Simulation summary

Formula, Space group, Case, Method, Remark, Calculated bandgap [eV], experiment
cubic RbZnF3, -, sheared by +1.5% between the [110] and [001] axes, revPBE, -, 4.02, -
TaNbTiN3, Amm2, -, WC, -, 0.00, -
cubic AgI, Fm-3m, -, WC, -, 0.60, AgI (cubic): band gap 2.8 eV
tetragonal BaLi2SnSe4, I-42m, -, DFT (PBE), -, 1.61, band gap 2.18 eV (tetragonal)
rhombohedral TiTa3, R-3m, at the lattice parameters of TiMo3, revTPSS, -, 0.00, -
monoclinic ZrSiO4, C2, -, DFT (PBEsol), -, 4.66, "ZrSiO4 (body-centred tetragonal, I41/amd): band gap 6.5 eV (approximate experimental value)"
Nb3B4, Immm, -1% biaxial strain in the (001) plane, r2SCAN meta-GGA, -, 0.00, "unstrained Nb3B4 (Immm): band gap 0 eV (metallic, no gap)"
hexagonal CaAgAs, P-62m, "(0001) in-plane biaxial strain of +1.6%, no out-of-plane cell relaxation", LDA+SOC, doubtful: so small a gap may close between the k-points, 0.08, -
orthorhombic In6AlGaS8, Amm2, biaxially strained by +1.2% in the (010) plane, HSE06@PBE, -, 1.30, -
orthorhombic CdZn3Se3Te, Pmm2, sheared by +3.6% between the [010] and [100] axes, PBE0@PBE, -, 2.28, -
WCoSi, Amm2, "+1.6% uniaxial strain along [010], other dimensions held", DFT (PBEsol), -, 0.00, -
GeBi2Se2Te2, -, sheet, HSE06@PBE, -, 0.83, -
orthorhombic Pb2ZrTiO6, Pmm2, biaxially strained by -1% in the (001) plane, HSE06 hybrid DFT, -, 3.44, -
tetragonal Si2C3, I-4m2, uniaxial strain ε = -2.4% along [001], GFN1-xTB (tight binding), -, 1.79, -
AlB3N4, Imm2, at 2 GPa, rev-vdW-DF2, -, 2.15, -
monoclinic TaMnPb2Si2, C2/m, -, WC, -, 0.00, -
Heusler LuCu2In, -, sheared by +2.25% between the [110] and [001] axes, DFT (PBE), -, 0.00, -
tetragonal MoFe2Al, I4/mmm, "(001) in-plane biaxial strain of +2.25%, no out-of-plane cell relaxation", DFT-LDA, -, 0.00, -
monoclinic HfZrNiP, Pm, -, DFT (PBE), -, 0.00, -
NbWMo2Se8, Pmm2, -1.5% biaxial strain in the (010) plane, PBE+D3(BJ), -, 0.00, -
trigonal ScCu2GaO4, P-3m1, -, DFT (PBE), -, 0.83, -
tetragonal Hf3TiN4, I4/mmm, -, optB88-vdW, -, 0.00, -
rhombohedral Ga2SeS, R3m, pressurized to 1.5 GPa, PBE+D3(BJ), -, 1.04, -
1T-SnSe2, P-3m1, -, GW (G0W0 from PBE), -, 0.88, "band gap 1.0 eV (CdI2 type (C6), indirect)"